Simulation summary

According to r²SCAN, ZnHf5 [No. 123] has a hyperbolic bandwidth of 0.00 eV and an avg. Im ε_inter for λ from 800 to 2500 nm of 35.
At the r²SCAN level, CaLaNiCu [Amm2] shows a hyperbolic bandwidth of 0.00 eV and an avg. Im ε_inter for λ from 800 to 2500 nm of 36.
At the r²SCAN level, Sn3PtK [No. 107] shows a hyperbolic bandwidth of 0.00 eV and an avg. Im ε_inter for λ from 800 to 2500 nm of 34.
According to r²SCAN, Zn3Y2Si [No. 26] has a hyperbolic bandwidth of 0.00 eV and an avg. Im ε_inter for λ from 800 to 2500 nm of 37.
According to r²SCAN, Ga4Pd5Ba2 [No. 69] has a hyperbolic bandwidth of 0.00 eV and an avg. Im ε_inter for λ from 800 to 2500 nm of 46.
At the r²SCAN level, SrCaRhCu [Amm2] shows a hyperbolic bandwidth of 0.00 eV and an avg. Im ε_inter for λ from 800 to 2500 nm of 31.
According to r²SCAN, Mg2Ni5ZnB2 [P4/mbm] has a hyperbolic bandwidth of 0.00 eV and an avg. Im ε_inter for λ from 800 to 2500 nm of 43.
At the r²SCAN level, Sn11La5 [No. 71] shows a hyperbolic bandwidth of 0.00 eV and an avg. Im ε_inter for λ from 800 to 2500 nm of 41.
According to r²SCAN, AlPt2LaSi [No. 129] has a hyperbolic bandwidth of 0.00 eV and an avg. Im ε_inter for λ from 800 to 2500 nm of 35.
At the r²SCAN level, Mg5Pd2ZnIn2 [P4/mbm] shows a hyperbolic bandwidth of 0.00 eV and an avg. Im ε_inter for λ from 800 to 2500 nm of 68.
At the r²SCAN level, IrRhLa6 [No. 163] shows a hyperbolic bandwidth of 0.00 eV and an avg. Im ε_inter for λ from 800 to 2500 nm of 40.
According to r²SCAN, Sn4PtRh3La2 [No. 115] has a hyperbolic bandwidth of 0.00 eV and an avg. Im ε_inter for λ from 800 to 2500 nm of 32.
According to r²SCAN, In6Pd5Rh [No. 65] has a hyperbolic bandwidth of 0.00 eV and an avg. Im ε_inter for λ from 800 to 2500 nm of 11.
According to r²SCAN, BiZnMg14 [No. 38] has a hyperbolic bandwidth of 0.00 eV and an avg. Im ε_inter for λ from 800 to 2500 nm of 85.
According to r²SCAN, GaRh2Mg [No. 123] has a hyperbolic bandwidth of 0.00 eV and an avg. Im ε_inter for λ from 800 to 2500 nm of 18.
According to r²SCAN, Mg3Hg [P63/mmc] has a hyperbolic bandwidth of 0.00 eV and an avg. Im ε_inter for λ from 800 to 2500 nm of 31.
According to r²SCAN, Zr4MgSc3 [No. 2] has a hyperbolic bandwidth of 0.00 eV and an avg. Im ε_inter for λ from 800 to 2500 nm of 47.
According to r²SCAN, AlZn2Ni5B2 [No. 127] has a hyperbolic bandwidth of 0.00 eV and an avg. Im ε_inter for λ from 800 to 2500 nm of 42.
At the r²SCAN level, Zn6Mg6Sc [No. 71] shows a hyperbolic bandwidth of 0.00 eV and an avg. Im ε_inter for λ from 800 to 2500 nm of 61.
At the r²SCAN level, Y3Mg2Rh3Zn [Amm2] shows a hyperbolic bandwidth of 0.00 eV and an avg. Im ε_inter for λ from 800 to 2500 nm of 41.
According to r²SCAN, AlV7 [No. 65] has a hyperbolic bandwidth of 0.00 eV and an avg. Im ε_inter for λ from 800 to 2500 nm of 59.
According to r²SCAN, BiAu2Mg3 [No. 123] has a hyperbolic bandwidth of 0.00 eV and an avg. Im ε_inter for λ from 800 to 2500 nm of 40.
At the r²SCAN level, Pt2Rh5Ru [No. 139] shows a hyperbolic bandwidth of 0.00 eV and an avg. Im ε_inter for λ from 800 to 2500 nm of 100.
At the r²SCAN level, AlGa3Ir2Sc2 [No. 8] shows a hyperbolic bandwidth of 0.00 eV and an avg. Im ε_inter for λ from 800 to 2500 nm of 32.